Calculated properties

We ran DFT (r2SCAN) on trigonal Tl₆Si₂O₇ (P3̄, trigonal) and found that its 6s orbital population per Tl atom (occupied states) is 1.7, its occupied Tl 6s band centre relative to the VBM is -3.91 eV, its 6p orbital population per Tl atom (occupied states) is 0.7, its occupied Tl 6p band centre relative to the VBM is -3.14 eV, its 3p orbital population per Si atom (occupied states) is 0.9 and its occupied Si 3p band centre relative to the VBM is -5.10 eV.
When orthorhombic silver lead iodide (AgPbI₃) (Cmc2₁, orthorhombic) is calculated with r2SCAN+rVV10, the 4d orbital population per Ag atom (occupied states) is 9.9, the occupied Ag 4d band centre relative to the VBM is -2.67 eV, the 6s orbital population per Pb atom (occupied states) is 2.0, the occupied Pb 6s band centre relative to the VBM is -7.12 eV, the 6p orbital population per Pb atom (occupied states) is 1.6 and the 5p orbital population per I atom (occupied states) is 5.3.